Simulation summary

| formula | symmetry | theory | remark | result | experiment |
|---|---|---|---|---|---|
| ZnAlBS₄ | I4̄ | hybrid DFT (HSE06) | doubtful | hole mass (harmonic mean over directions) 1.154 m_e | - |
| niobium vanadium oxide (NbVO₅) | Ama2 | hybrid DFT (HSE06) | doubtful | hole mass (harmonic mean over directions) 3.007 m_e | - |
| HfZrN2Se | C2/m | r²SCAN+D3(BJ)+SOC | doubtful | hole mass (harmonic mean over directions) 0.425 m_e | - |
| Pb2HfO4 | P42/mbc | r²SCAN+rVV10 | - | hole mass (harmonic mean over directions) 0.955 m_e | - |
| Pb₃Ge₂SeTe₄ | R3m | DFT (r2SCAN) | - | hole mass (harmonic mean over directions) 0.080 m_e | - |
| strontium lead tin telluride (SrPb₂SnTe₄) | P2/m | hybrid DFT (HSE06) | doubtful | hole mass (harmonic mean over directions) 0.106 m_e | - |
| LiNbTeO₆ | R3 | TASK | - | hole mass (harmonic mean over directions) 3.256 m_e | - |
| PtCuPS₂ | Cmc2₁ | HISS | - | hole mass (harmonic mean over directions) 0.451 m_e | - |
| barium strontium zinc oxide (Ba₃SrZn₄O₈) | Pm | DFT (r2SCAN) | doubtful | hole mass (harmonic mean over directions) 1.733 m_e | - |
| Zn2AlGaP2O2 | Pc | DFT (PBEsol) | - | hole mass (harmonic mean over directions) 0.925 m_e; shear modulus (Hill average) 41.61 GPa; Young's modulus (Hill average) 109.3 GPa; highest zone-centre vibration of the computed cell 622.3 cm⁻¹; energy of mixing from ZnGaPO and ZnAlPO in the Pca21 structure 0.251 meV/atom; Poisson's ratio (Hill average) 0.314 | - |
| CdAl₄Sb₄S | R3m | WC | - | hole mass (harmonic mean over directions) 0.200 m_e | - |
| KGaGeSe₂S₂ | C2 | PBEsol+D3(BJ) | - | hole mass (harmonic mean over directions) 1.416 m_e; energy of mixing from KGaGeS4 and KGaGeSe4 in the I-4 structure -0.234 meV/atom | - |
| indium aluminum phosphide (InAl₆P₇) | Imm2 | DFT (LDA) | - | hole mass (harmonic mean over directions) 0.429 m_e | - |
| LaLuO3 | P-6m2 | r²SCAN+D3(BJ) | - | hole mass (harmonic mean over directions) 1.809 m_e | - |
| intermetallic MgTlBi | F4̄3m | DFT (PBEsol) | doubtful | hole mass (harmonic mean over directions) 0.108 m_e | - |
| strontium palladium oxide (SrPdO₃) | P6₃mc | DFT (PBEsol) | - | hole mass (harmonic mean over directions) 2.344 m_e; shear modulus (Hill average) 18.79 GPa; Young's modulus (Hill average) 51.72 GPa; elastic constant C11 114.8 GPa; elastic constant C12 36.14 GPa | - |
| Al₅Sb₂As₃ | Cm | DFT (PBEsol) | - | hole mass (harmonic mean over directions) 0.313 m_e | - |
| barium lead fluoride (Ba₂PbF₆) | Immm | LDA (VWN) | - | hole mass (harmonic mean over directions) 3.160 m_e | - |
| AgGa₃As₂Te₂ | P4̄m2 | DFT (r2SCAN) | doubtful: the gap is so narrow that the bands may be inverted | hole mass (harmonic mean over directions) 0.093 m_e | - |
| strontium tin selenide (SrSnSe₂) | Cm | mBJ | - | hole mass (harmonic mean over directions) 0.170 m_e | - |
| scandium yttrium gallium nitride (Sc₂YGaN₄) | R3m | r²SCAN+D3(BJ) | - | hole mass (harmonic mean over directions) 0.671 m_e | - |
| Li₂ZnSiS₄ | I4̄2m | DFT (PBEsol) | - | hole mass (harmonic mean over directions) 1.160 m_e; shear modulus (Hill average) 21.33 GPa; Young's modulus (Hill average) 56.11 GPa; elastic constant C11 74.60 GPa; elastic constant C12 51.27 GPa | - |
| Na₂YAgI₅Br | P1 | DFT (r2SCAN) | doubtful | hole mass (harmonic mean over directions) 0.872 m_e | - |
| Sc2O2ClBr | P4mm | SOGGA | doubtful | hole mass (harmonic mean over directions) 0.921 m_e | - |
| GaAl₂N₂P | Cm | DFT (r2SCAN) | - | hole mass (harmonic mean over directions) 0.390 m_e | - |
| Si2STeSe2 | Cm | rVV10 | - | hole mass (harmonic mean over directions) 1.770 m_e; highest zone-centre vibration of the computed cell 504.7 cm⁻¹; energy of mixing from Si2SSe3 and Si2STe3 in the Cm structure 10.12 meV/atom | - |
| Mg₂Zn₃SSe₄ | R3m | DFT (PBEsol) | - | hole mass (harmonic mean over directions) 0.355 m_e; shear modulus (Hill average) 21.27 GPa; Young's modulus (Hill average) 56.92 GPa; elastic constant C11 93.48 GPa; elastic constant C12 41.93 GPa | - |
| niobium rhodium germanide (NbRhGe) | F4̄3m | DFT (PBEsol) | - | hole mass (harmonic mean over directions) 0.403 m_e; shear modulus (Hill average) 74.78 GPa; Young's modulus (Hill average) 198.6 GPa; elastic constant C11 265.7 GPa; elastic constant C12 156.0 GPa | - |
| magnesium orthogermanate (Mg₂GeO₄) | P3̄m1 | DFT (PBEsol) | - | hole mass (harmonic mean over directions) 5.400 m_e; shear modulus (Hill average) 62.77 GPa; Young's modulus (Hill average) 158.9 GPa; elastic constant C11 170.5 GPa; elastic constant C12 71.90 GPa; elastic constant C13 60.54 GPa | Mg2GeO4 (spinel, Fd-3m): shear modulus 110 GPa (single crystal, 298 K) |
| Sr3BeN2O | P4/mmm | DFT (PBEsol) | - | hole mass (harmonic mean over directions) 0.673 m_e; shear modulus (Hill average) 36.36 GPa; Young's modulus (Hill average) 94.96 GPa; elastic constant C11 151.0 GPa; elastic constant C12 43.97 GPa | - |
| KNaLi2Te2 | P4mm | DFT (PBEsol) | - | hole mass (harmonic mean over directions) 0.536 m_e; shear modulus (Hill average) 12.06 GPa; Young's modulus (Hill average) 30.77 GPa; elastic constant C11 46.46 GPa; elastic constant C12 7.82 GPa | - |
| indium aluminum oxide (InAlO₃) | R3m | MVS | doubtful | hole mass (harmonic mean over directions) 1.523 m_e | - |